Computed values

DFT-r2SCAN predicts that Pd₄Pt₂Sn [C2/m, #12] has a mean Pd Bader volume of 15.1 Å³, a mean Pt Bader volume of 17.0 Å³ and a mean Sn Bader volume of 14.7 Å³.
DFT-r2SCAN gives Zr₆ZnIn [Pm3̄, #200] a bare conduction-electron plasma energy Ep of 2.93 eV, an energy of the lowest plasmon mode of 15.82 eV, a −ε1/ε2 at 633 nm of 0.41, a percentage of solar radiation absorbed by an opaque slab of 32 %, a luminous transmittance of a 10 nm thick film of 21 % and an interband ε2 averaged over 800–2500 nm of 67.
DFT-r2SCAN predicts that Y₂CoRhZn [Imm2, #44] has a plasma energy ħω_p of 2.38 eV, a root-mean-square Fermi velocity of 2.97 ×10⁵ m/s, a ρλ of 29.1 ×10⁻¹⁶ Ω m², a minimum unscreened plasma frequency of 2.23 eV, a plasma frequency along the direction where it is highest of 2.59 eV and a ρλ product along the best axis of 27.6 ×10⁻¹⁶ Ω m².
DFT-r2SCAN predicts that Ta6Mo5Cr [Immm] has a mean Ta Bader volume of 15.8 Å³, a mean Mo Bader volume of 17.9 Å³ and a mean Cr Bader volume of 13.9 Å³.
DFT-r2SCAN predicts that MgNi₂Sn [P6₃/mmc, #194] has a bare conduction-electron plasma energy Ep of 5.23 eV, a minimum unscreened plasma energy over polarizations of 5.11 eV, an energy of the lowest plasmon mode of 14.15 eV, a percentage of solar radiation absorbed by an opaque slab of 48 %, a luminous transmittance of a 10 nm thick film of 43 % and a width of the hyperbolic region of 0.00 eV.
DFT-r2SCAN gives MnFe₃Rh₁₂ [P4/mmm, #123] (remark: metallic, and in good metals electrons carry most of the heat) a bulk-to-shear modulus ratio of 2.04, a compressional wave velocity of 5.91 km/s, a shear sound velocity of 3.22 km/s, a Debye sound velocity vD of 3.59 km/s, a characteristic Debye temperature Θ of 448 K and a glass limit of κ_lat of 1.2 W/m-K.
DFT-r2SCAN gives Sr₄GaAl [P4/mmm, #123] a modulus of rigidity of 14.9 GPa, a tensile modulus of 36.0 GPa, a transverse contraction ratio of 0.21, a density ρ of 3.23 g cm⁻³, a bulk modulus −V(∂P/∂V) of 20.4 GPa and a universal anisotropy of 0.20.
DFT-r2SCAN gives NaNp₂F₈ [C2/m, #12] a V/N of 12.7 Å³ per atom.
DFT-r2SCAN gives LiRh [P-6m2] a Rh 4d partial density of states at the Fermi level per eV per Rh atom of 0.94.
r2SCAN+U gives PbMnO₃ [Pm3̄m, #221] a net spin moment of 0.60 μ_B/atom.
r2SCAN+U predicts that K2CoCl4F2 [C2/m] has a mean K Bader volume of 20.6 Å³, a mean Co Bader volume of 7.6 Å³, a mean Cl Bader volume of 29.5 Å³ and a mean F Bader volume of 16.6 Å³.
DFT-r2SCAN predicts that Ca₈Mg₂Ir [C2/m, #12] has an interband ε2 at 3 eV of 4.0 and an interband ε2 at 5 eV of 2.9.